Computed values

According to PET-OMat-S+D3(BJ) (machine-learned potential), GeSi2O6 (C222) (-1% [100] uniaxial strain) has a mean atomic volume of 14.6 Å³/atom.
According to PBEsol, NaSnN (P6_3mc) (-3% [0001] uniaxial strain) has a lowest optical phonon frequency at Γ (imaginary shown as negative) of 43.49 cm^-1, a mean high-frequency relative permittivity of 8.370 and a static refractive index n(0) averaged over directions of 2.893.
According to r²SCAN, a 2D sheet of MnSb2F12 (uniaxially strained in-plane by +1.5%, normal to a shortest lattice vector) has a conduction band minimum below the vacuum level of 5.65 eV.
At the r²SCAN level, Zn4CI4 (I4/mmm) shows a mean atomic volume of 23.0 Å³/atom.
According to LDA, InGaPAs (I2_12_12_1) (-1.5% [010] uniaxial strain) (remark: doubtful: the gap is so narrow that the bands may be inverted) has a direction-averaged hole mass mh (harmonic mean) of 0.052 m₀.
At the PBE level, SnSi7C8 (R3m) (biaxial ε∥ = -1%, (0001) plane) (remark: doubtful: the gap is so narrow that the bands may be inverted) shows an average electron effective mass of 0.46 m₀.
At the PBE+D3(BJ) level, La2GaAlO6 (P4/mcc) shows a direction-averaged hole mass mh (harmonic mean) of 1.138 m₀.
According to r²SCAN, PtPb3Se3Te (P4/mmm) has a density of electronic states g(E) within roughly 0.2 eV on either side of the Fermi level of 0.330 states/eV per atom.
According to revPBE+D3(BJ), Ag5CuGaSn (Pmm2) (+0.75% [100] uniaxial strain) has a mean atomic volume of 16.6 Å³/atom.
At the BLYP level, PbHfSi3O9 (P-6c2) shows a mean atomic volume of 14.4 Å³/atom.
According to PBEsol, LiFeP (P4/nmm) (+4.5% [110] uniaxial strain) has a density of electronic states g(E) within roughly 0.2 eV on either side of the Fermi level of 0.506 states/eV per atom, a strain energy per atom of 14.99 meV per atom and a uniaxial normal stress (compression negative) of 7.930 GPa.
According to PBE, a 2D sheet of SnGeSeTe (uniaxially strained in-plane by -0.8%, normal to a shortest lattice vector) (remark: doubtful) has a conduction band minimum below the vacuum level of 3.15 eV.
According to SevenNet-0+D3(BJ) (machine-learned potential), Al3As2Sb (P3m1) has a single-crystal elastic constant C44 of 16.56 GPa, a ν_VRH of 0.340, an empirical Vickers hardness estimate of 3.374 GPa, a longitudinal wave velocity of the polycrystalline aggregate of 4.839 km/s, a vt (polycrystal) of 2.380 km/s and a Debye temperature from elastic constants of 273.1 K.
According to PBEsol, Pd3Nb2Se8 (Pbam) (biaxial ε∥ = -1%, (001) plane) has a mean atomic volume of 21.8 Å³/atom.
According to CHGNet 0.3.0 (machine-learned potential), NbMoO5 (Amm2) (-1.5% biaxial strain in the (001) plane) has a mean atomic volume of 13.9 Å³/atom.
At the PBEsol level, YPb2NbO6 (P4/mmm) (at the lattice parameters of ScPb2NbO6) shows an average electron effective mass of 0.44 m₀.
According to rev-vdW-DF2, Sn3S2Se (C2/m) (-2% [001] uniaxial strain) has a unit-cell parameter a of 11.65 Å, a cell parameter along the b axis of 4.183 Å, a unit-cell edge length c of 12.24 Å, a calculated density of 5.557 g/cc, an average distance from each atom to its closest neighbor of 2.655 Å and a minimum first-shell coordination distance d_min of Se of 2.746 Å.
According to EAM (force field), CoPtNi2 (R3m) has a mean atomic volume of 11.9 Å³/atom.
According to r²SCAN, MnZn5O6 (Cm) (remark: not the ground state) has a density of electronic states g(E) within roughly 0.4 eV on either side of the Fermi level of 0.029 states/eV per atom, an electron spin polarization in an energy window around EF of 70.11 % and a max. atomic spin moment ms of 3.962 μB.
At the PBE+D3(BJ) level, PbZrN2 (P3m1) (pressurized to 3 GPa) shows a mean atomic volume of 18.4 Å³/atom.
At the HSE06 level, a 2D sheet of Bi4Se3Te3 (at the lattice parameters of Bi4S3Te3) shows a computed band gap of 1.47 eV.
At the PBEsol level, Hf4TiCN4 (R3m) (biaxial ε∥ = -1.5%, (0001) plane) shows a relative change in the (0001) interplanar spacing of 1.210 %.
According to PET-OMat-S (machine-learned potential), HfW5N6 (C2/m) has a formation enthalpy of -0.25 eV/atom.
According to PBE, Zr3Ge3N8 (R-3m) (remark: without LO-TO splitting) has a highest optical phonon frequency at Γ of 741 cm^-1.